Computed values

gas-phase DEA pathway of W(CO)5(NH3) with W(CO)4(NH3)⁻ as the ionic fragment and CO as the neutral fragment by PBE0-D3(BJ)//ωB97X-D3(BJ) (remark: not checked against measurements) → thermochemical threshold energy at 0 K 0.59 eV
gas-phase dissociative electron attachment e⁻ + InMe(SiMe3) → InMe⁻ + SiMe3 by r2SCAN-D4//ωB97X-D3(BJ) (remark: not checked against measurements) → thermochemical threshold energy at 0 K 0.79 eV
SiO2 on Si0.75Ge0.25(001) coherently strained to Si, Si dangling bond (backed by two Si and one Ge, a centre of the Pb family) near the interface, 0.9 Å into the Si0.75Ge0.25 from interface 1, total charge +1, reaction: Si-H + H in a bond of the channel → bare Si + H2 by HSE06 + transition-state theory with a kT/h prefactor (remark: one path at one site in one model; the reactants have a lower arrangement; this method missed its lab check) → log10 of the zero-point-corrected forward rate per second (at 125 °C) 2.3, log10 of the zero-point-corrected forward rate per second (at 400 °C) 6.9
Si [Fd-3m], in shear on (001) along [100], other stresses relaxed by DFT (PBEsol) → true shear stress (at 21% shear strain) 11.0 GPa, true shear stress (at 22.3% shear strain) 11.0 GPa
an isolated pair of neutral Ca and Ni atoms, lowest electronic state found, the interaction energy over the bare nuclei's repulsion by scalar-relativistic r2SCAN (remark: not checked against measurements) → screening function (1.1 Å apart) 0.00499, screening function (1.2 Å apart) 0.00314, screening function (1.3 Å apart) 0.00186, screening function (1.4 Å apart) 0.00100, screening function (1.5 Å apart) 0.000442, screening function (1.6 Å apart) 8.33e-05
H2PO4⁻-assisted reaction SiF3-OSiH3 + H2O (aq, Si-O cleavage, SiO2 cluster model), 3 further explicit waters, etchant at 1 mol/L, associative path by r2SCAN-D4/SMD//B3LYP-D4 (remark: this method missed its lab check; in ωB97M-V/SMD it lies below a neighboring minimum, so is no barrier from that side) → Gibbs energy of the second transition state relative to the separated reactants (2 H transfers, 25 °C) -10.0 kJ/mol, Gibbs energy of the third transition state relative to the separated reactants (H transfer, 25 °C) 3.5 kJ/mol
amorphous InGaZnO_x (In/Ga/Zn molar ratio 1/2/1), Ga atom (bonded to 5 O; 2.93 Å from the defect) at interstitial H (charge -1; as a hydroxyl; nearest metals Ga at 2.5 Å, Ga at 2.6 Å, Ga at 2.6 Å, Ga at 2.6 Å and In at 2.6 Å) by LAK on r2SCAN geometries (remark: such values missed their lab check; a learned potential made the glass; metals trap two of the electrons, and in HSE06 such forms are almost never as stable as charge +1) → quadrupole coupling C_Q of ⁷¹Ga -10.3 MHz
amorphous Si3N4 with surface densities of 4.3 NH2 and 4.3 NH per nm², reaction Mo(CO)6 → MoC6O6(NH2)* (in which the surface's Si-N bond parts, with what it took from the surface in brackets) at a full inhibitor layer of hexafluoroacetylacetone (enol) (bound by Hhfac + NH2* → C5HO2F6* + NH3; 1.7 per nm²), 1.16 nm² cell, gas at 10 Pa by transition-state theory on HSE06-D3(BJ)//r2SCAN+rVV10 (remark: not checked against measurements; its edge-sharing tetrahedra may be unusually reactive; one patch of a glass that a learned potential made; the slab has a lower form; with estimated vibrations) → log10 of the rate constant of the reaction from the adsorbed state in s⁻¹ (250 °C) -3.8
hydroxylated monoclinic HfO2(001) surface (7.6 bridging OH/nm²), surface O atom (bonded to 3 Hf; 1.7 Å below the surface's top heavy atom; one of 4 alike) by r2SCAN+rVV10 → shortest bond length O-Hf 2.05 Å, longest bond length O-Hf 2.22 Å
clean NiAl(110) slab, C atom (bonded to 3 H and N; C-N 1.48 Å; one of 5 alike) of intact adsorbed Al(NMe2)3, coverage 1.08 per nm² by RPBE ΔSCF on r2SCAN+rVV10 geometries (remark: its lab check passed, but had no case like this) → core-level C 1s binding energy (from the Fermi level, calibrated to one measured line) 285.39 eV
SiMe3(OMe) adsorbed on TiN(111), with a full layer of O in the places of the next N, coverage 1.08 per nm², intact by r2SCAN+rVV10 (remark: an idealized termination; a bond of the surface opens) → net Bader charge on the adsorbate 0.14 e, work function change on adsorption -2.63 eV
amorphous phase of InGaZnO4 (270 K/ps quench), O atom (bonded to 2 In and 1 Ga; 3.41 Å from the defect) at an O vacancy holding one H (charge +1; as H on metal; the missing O was bonded to 1 In, 1 Ga and 1 Zn; nearest metals Ga at 1.8 Å, Zn at 1.9 Å, In at 2.2 Å, Zn at 3.2 Å and Ga at 3.2 Å) by r2SCAN meta-GGA (remark: not checked against measurements; a learned potential made the glass; without the cell's charged background, about 0.2 eV higher per unit of positive charge; with the core hole its sign may differ) → initial-state O 1s binding-energy shift (relative to its element's mean in the defect-free film) -0.22 eV, initial-state O 1s binding-energy shift (relative to the same atom without the defect) 0.11 eV
the asymmetric 24.7° tilt grain boundary about [110], (-6 6 5)/(-7 7 1) in fcc Cu by RPBE (remark: not checked against measurements; a lower structure may exist; may depend on the cell's size) → grain boundary energy 0.71 J/m²
2H-MoS2 [P63/mmc], Li on Mo's site by G0W0@r2SCAN + r2SCAN+rVV10 relaxation energies (remark: a charge may not be stable; a lower state may be missing; an unsure finite-size correction; a doubtful quasiparticle; not converged with the cell's size; not checked against measurements) → transition level above valence band (-2/-3) 1.55 eV
Mo [Im-3m], in compression along [111], other stresses relaxed by DFT (PBEsol) (remark: past the first instability in r2SCAN) → true compressive stress (at 12% compressive strain) 59.7 GPa, true compressive stress (at 14% compressive strain) 76.2 GPa, true compressive stress (at 16% compressive strain) 93.9 GPa, true compressive stress (at 18% compressive strain) 113.9 GPa, true compressive stress (at 20% compressive strain) 140.1 GPa, true compressive stress (at 22% compressive strain) 174.2 GPa
Ga2O3 with an amorphous structure, O atom (bonded to 3 Ga; 2.62 Å from the defect) at interstitial H (charge +1; as a hydroxyl; nearest metals Ga at 2.5 Å, Ga at 2.6 Å, Ga at 2.9 Å, Ga at 3.0 Å and Ga at 3.3 Å) by r2SCAN meta-GGA (remark: not checked against measurements; a learned potential made the glass; without the cell's charged background, about 0.2 eV higher per unit of positive charge; with the core hole its sign may differ) → initial-state O 1s binding-energy shift (relative to its element's mean in the defect-free film) 0.04 eV, initial-state O 1s binding-energy shift (relative to the same atom without the defect) 0.25 eV